First-principles data

When the reaction O-H* + Ru(EtCp)2 → O-Ru(EtCp)* + EtCpH (Ru(EtCp)2 = bis(ethylcyclopentadienyl)ruthenium) at a full inhibitor layer of butanoic acid (bound by nPrCOOH + OH* → C4H7O2* + H2O; 3.4 per nm²) on a-SiO₂ with a surface OH coverage of 4.1 per nm² (supercell area 1.45 nm², p_gas = 10 Pa) is calculated with transition-state theory on rev-vdW-DF2//r²SCAN+rVV10 (remark: not checked against measurements; a higher saddle may lie on the way; one patch of a glass that a learned potential made; the slab has a lower form; with estimated vibrations), the Arrhenius activation energy at 250 °C, relative to the adsorbed state is 4.18 eV, the log10 of the first-order rate constant for reaction of the adsorbed species, in s⁻¹, at 250 °C is -29.2, the log kb (base 10, backward reaction, s⁻¹) at 250 °C is -0.5 and the log10 of the fraction of impinging molecules that react at 250 °C is -40.8.
We ran transition-state theory on optB88-vdW//r²SCAN+rVV10 on the reaction HfCp(NMe2)3 → C11H22HfN3* + H* (by C-H scission; HfCp(NMe2)3 = (cyclopentadienyl)tris(dimethylamido)hafnium) at a full inhibitor layer of trichloro(propyl)silane (bound by Si(nPr)Cl3 → SiC3H7* + 3 Cl*; 1.3 per nm²) on clean (110) surface of tungsten (supercell area 1.48 nm², p_gas = 10 Pa) (remark: not checked against measurements; the inhibitors move aside, over an unknown barrier; with estimated vibrations) and found that its Arrhenius activation energy at 250 °C, relative to the adsorbed state is 0.65 eV, its log10 of the first-order rate constant for reaction of the adsorbed species, in s⁻¹, at 250 °C is 6.8, its log kb (base 10, backward reaction, s⁻¹) at 250 °C is 3.7 and its log10 of the fraction of impinging molecules that react at 250 °C is -5.5.
When the reaction N-H* + MoF6 → N-MoF5* + HF on amorphous Si3N4 with 4.3 F and 4.3 NH per nm² (1.16 nm² cell, gas at 10 Pa) is calculated with transition-state theory on r²SCAN+rVV10 (remark: this method missed its lab check on sticking probabilities; its edge-sharing tetrahedra may be unusually reactive; one patch of a glass that a learned potential made; the slab has a lower form; with estimated vibrations), the Arrhenius activation energy at 250 °C, relative to the adsorbed state is 0.94 eV, the log10 of the pre-exponential factor for the reaction from the adsorbed state in s⁻¹ at 250 °C is 13.5, the log10 of the first-order rate constant for reaction of the adsorbed species, in s⁻¹, at 250 °C is 4.5, the log kb (base 10, backward reaction, s⁻¹) at 250 °C is 5.1 and the log10 of the fraction of impinging molecules that react at 250 °C is -8.2.
We ran transition-state theory on rev-vdW-DF2//r²SCAN+rVV10 on the reaction RuCpEt(CO)2 → Ru(C5H5)(CO)2* + Et* (RuCpEt(CO)2 = dicarbonyl(cyclopentadienyl)(ethyl)ruthenium) on clean (111) surface of copper (supercell area 0.88 nm², p_gas = 10 Pa) (remark: this method missed its lab check on sticking probabilities; a lower path may exist; the saddle may be that of another motion; with estimated vibrations) and found that its Arrhenius activation energy at 250 °C, relative to the adsorbed state is 0.96 eV, its log10 of the first-order rate constant for reaction of the adsorbed species, in s⁻¹, at 250 °C is 2.4, its log kb (base 10, backward reaction, s⁻¹) at 250 °C is -1.7 and its log10 of the fraction of impinging molecules that react at 250 °C is -9.5.
We ran transition-state theory on optB88-vdW//r²SCAN+rVV10 on the reaction [C4H9S]* + HfCp2Cl2 → Cl* + [C4H9S]Hf(C5H5)2Cl (HfCp2Cl2 = dichlorobis(cyclopentadienyl)hafnium) at a full inhibitor layer of butanethiol (bound by BuSH + OH* → C4H9S* + H2O; 3.3 per nm²) on a-HfO₂ with a surface OH coverage of 6.7 per nm² (supercell area 1.19 nm², p_gas = 10 Pa) (remark: not checked against measurements; an unconfirmed saddle; one patch of a glass that a learned potential made; with estimated vibrations) and found that its Arrhenius activation energy at 250 °C, relative to the adsorbed state is 0.94 eV, its log10 of the first-order rate constant for reaction of the adsorbed species, in s⁻¹, at 250 °C is 2.4, its log kb (base 10, backward reaction, s⁻¹) at 250 °C is 9.3 and its log10 of the fraction of impinging molecules that react at 250 °C is -6.7.
When the reaction C4H9S* + NH3 → BuSH + NH2* at a full inhibitor layer of butanethiol (bound by BuSH → C4H9S* + ½ H2; 5.7 per nm²) on clean (0001) surface of ruthenium (supercell area 1.57 nm², p_gas = 10 Pa) is calculated with transition-state theory on optB88-vdW//r²SCAN+rVV10 (remark: r2SCAN+rVV10 missed its lab check on layers' densities and losses; a higher saddle may lie on the way; includes a rearrangement of the surface), the Arrhenius activation energy at 250 °C, relative to the adsorbed state is 1.14 eV and the log10 of the first-order rate constant for reaction of the adsorbed species, in s⁻¹, at 250 °C is 1.9.
We ran transition-state theory on rev-vdW-DF2//r²SCAN+rVV10 on the reaction O-H* + RuCpEt(CO)2 → O-RuEt(CO)2* + CpH (RuCpEt(CO)2 = dicarbonyl(cyclopentadienyl)(ethyl)ruthenium) on hydroxylated monoclinic ZrO2(-111), with 4.5 bridging OH per nm² (1.33 nm² cell, gas at 10 Pa) (remark: this method missed its lab check on sticking probabilities) and found that its Arrhenius activation energy at 250 °C, relative to the adsorbed state is 1.11 eV, its log10 of the first-order rate constant for reaction of the adsorbed species, in s⁻¹, at 250 °C is 2.8, its log kb (base 10, backward reaction, s⁻¹) at 250 °C is 12.4 and its log10 of the fraction of impinging molecules that react at 250 °C is -11.7.
When the reaction O-H* + AlMe3 → O-AlMe2* + CH4 (AlMe3 = trimethylaluminium) at a full inhibitor layer of acetic acid (bound by AcOH + OH* → C2H3O2* + H2O; 5.4 per nm²), less one molecule per cell, on a-Al₂O₃ with a surface OH coverage of 7.2 per nm² (supercell area 1.11 nm², p_gas = 10 Pa) is calculated with transition-state theory on ωB97M-V//r²SCAN+rVV10 (remark: not checked against measurements; an unconfirmed saddle; one patch of a glass that a learned potential made; the reference layer relaxed to a lower form; the slab has a lower form; with estimated vibrations), the Arrhenius activation energy at 250 °C, relative to the adsorbed state is 1.28 eV, the log10 of the first-order rate constant for reaction of the adsorbed species, in s⁻¹, at 250 °C is 0.7, the log kb (base 10, backward reaction, s⁻¹) at 250 °C is -7.6 and the log10 of the fraction of impinging molecules that react at 250 °C is -4.1.